DFT results

## ordered Hf0.5Zr0.5Ta2 (F-43m), neutral Hf on the Zr site (HfZr), 24-atom cell, from the pure elements
MACE-MPA-0 (machine-learned potential) results
formation energy: 0.0 eV

## Fe4 Mn1 Ni2 Pt1 (Cm)
DFT (LDA) results
density of states within about 0.2 eV of the Fermi level: 1.075 states/eV per atom
spin polarisation near the Fermi level: -37.52 %
largest spin moment on one atom: 2.815 μB